Within RPBE//rev-vdW-DF2, the reaction RuO3* → RuO2* + O* on Ru(0001) precovered with 5.9 I per nm² (1.02 nm² cell) (remark: the saddle has no imaginary mode on a rigid slab; any barrier to entering the layer is left out) is found to have a transition-state energy relative to the gas-phase reactant of -1.00 eV.
loss of one O atom from adsorbed CO2 to the surface, forming CO* and O*, on Si-terminated TaSi2(10-12) was studied in RPBE//rev-vdW-DF2, where its transition-state energy relative to the gas-phase reactant equals 0.53 eV.
Within optB88-vdW//rev-vdW-DF2, the reaction TiCl4* → TiCl3* + Cl* on Si-terminated C54-TiSi2(111) precovered with 5.9 Cl per nm² (1.36 nm² cell) (remark: the same calculation in rev-vdW-DF2 missed its lab check on clean surfaces' barriers; the surface itself rearranges) is found to have a transition-state energy relative to the gas-phase reactant of -0.11 eV and an E_TS(covered) − E_TS(clean), both relative to the gas phase of 0.47 eV.
MoCl4(ads) → MoCl3(ads) + Cl(ads) on Mo(110) at a NH precoverage of 7.1 nm⁻² (slab area 1.12 × 10⁻¹⁴ cm² per cell) was studied in optB88-vdW//rev-vdW-DF2 (remark: the same calculation in rev-vdW-DF2 missed its lab check on clean surfaces' barriers; the layer has a lower arrangement that the search missed; the barrier may be far too high, as the path may not begin at the reactant's lowest pose; the layer rearranges into a higher form than its reference, and a lower one may exist; the search may have missed a lower arrangement of the layer), where its transition-state energy relative to the gas-phase reactant equals -4.33 eV and its E_TS(covered) − E_TS(clean), both relative to the gas phase equals 1.15 eV.
the reaction Cu(dmap)2* → Cu(CH3N(CH3)CH2CH(CH2)O)(dmap)* + H* on Al-terminated θ-CuAl2(001) precovered with 21.9 Cu per nm² (1.83 nm² cell, dmap: 1-dimethylamino-2-propoxide) was studied in rev-vdW-DF2 (remark: this method missed its lab check on clean surfaces' barriers; the layer has a lower arrangement that the search missed; the barrier may be far too high, as the path may not begin at the reactant's lowest pose; the surface itself rearranges; the layer rearranges into a lower form than its reference; the layer is metastable), where its transition-state energy relative to the gas-phase reactant equals -2.26 eV.
Within RPBE//rev-vdW-DF2, the dissociation of adsorbed Al(CH3CH(CH2)CH3)2I into adsorbed Al(CH3CH(CH2)CH3)I and CH3CH(CH2)CH3 on Al/Sc-terminated Al3Sc(111) is found to have a transition-state energy relative to the gas-phase reactant of 0.45 eV.
Within optB88-vdW//rev-vdW-DF2, the splitting of surface-bound SiCl3N(C(CH3)(NCH(CH3)2))(CH(CH3)2) into surface-bound SiCl3 and N,N'-diisopropylacetamidinate fragments on the Si-terminated (111) face of CoSi2 (iPr-amd: N,N'-diisopropylacetamidinate) (remark: the same calculation in rev-vdW-DF2 missed its lab check; a lower path, on which other bonds change too, may exist) is found to have a transition-state energy relative to the gas-phase reactant of 1.59 eV.
the reaction SiI3N(C(CH3)(NCH3))(CH3)* → Me-amd* + SiI3* on Si-terminated NiSi2(111) (Me-amd: N,N'-dimethylacetamidinate) was studied in optB88-vdW//rev-vdW-DF2 (remark: the same calculation in rev-vdW-DF2 missed its lab check; only an estimate, as no saddle converged; the top lies below the separated reactants or products), where its transition-state energy relative to the gas-phase reactant equals -0.89 eV.